zirconium tantalum ruthenium oxide Zr2TaRuO8 (Imm2, no. 44) / SCAN / magnetic moment: 0.1 μ_B/atom
copper iron antimonide Cu3FeSb2 (P4mm, no. 99) / WC / magnetic moment: 0.5 μ_B/atom
cobalt disilicide, (110) slab, approx. thickness 8 Å, W instead of the outermost Si / DFT (LDA) / magnetic moment: 0.0 μ_B/atom
vanadium gallium antimonide VGaSb (P3_112, no. 151), (0001) surface plane, t_film = 6.9 Å / DFT-PBEsol (remark: doubtful) / magnetic moment: 0.3 μ_B/atom